## CaLa$_{5}$Se$_{6}$ (C2/m)
r²SCAN+rVV10 results
compression modulus: 72 GPa

## AsGaSr (Pnma)
r²SCAN+rVV10 results
compression modulus: 47 GPa

## C6H9ClN2O6S (P21)
r²SCAN+rVV10 results
compression modulus: 22 GPa

## MgVP2O7 (P21/c)
r²SCAN+U results
compression modulus: 125 GPa

## MoMnFeAl (F-43m)
DFT (r2SCAN) results
compression modulus: 150 GPa

## CuGaSc$_{2}$ (Fm$\bar{3}$m)
DFT (r2SCAN) results
compression modulus: 92 GPa

## filled skutterudite Co$_{4}$LaP$_{12}$
DFT (r2SCAN) results
compression modulus: 153 GPa

## AlCo$_{2}$Fe$_{2}$GaNi$_{2}$ (P$\bar{4}$m2)
DFT (r2SCAN) results
compression modulus: 181 GPa

## AgZn2F5 (Cmcm)
DFT (r2SCAN) results
compression modulus: 75 GPa

## ordered Ta$_{2.5}$Nb$_{0.5}$Ru$_{2}$ (C2/m)
DFT (r2SCAN) results
compression modulus: 251 GPa

## monoclinic NaBrO₄·H₂O (C2/c)
DFT (r2SCAN) results
compression modulus: 17 GPa

## Mg$_{5}$Zr (P4/mmm)
DFT (r2SCAN) results
compression modulus: 48 GPa

## IrMoRuW (Pmmm)
DFT (r2SCAN) results
compression modulus: 329 GPa

## Nb$_{5}$Ta$_{4}$Zr (P4/mmm)
DFT (r2SCAN) results
compression modulus: 168 GPa

## AuCu$_{3}$Zn$_{4}$ (P4/mmm)
DFT (r2SCAN) results
compression modulus: 134 GPa

## CuMg2WO6 (P21/c)
DFT (r2SCAN) results
compression modulus: 129 GPa